Simulation summary

1. LuAl3 (space group #194): DFT (LDA) (remark: doubtful: it includes the strain energy of another functional's geometry) energy of formation -0.40 eV per atom
2. L12 Au3Ag (space group #221): PET-OMAD-S (machine-learned potential) energy of formation -0.04 eV per atom
3. PtSn4 (space group #68): PET-MAD-S 1.6 (machine-learned potential) energy of formation -0.22 eV per atom
4. Sc5InN6 (space group C2/m): SevenNet-l3i5 (machine-learned potential) energy of formation -1.57 eV per atom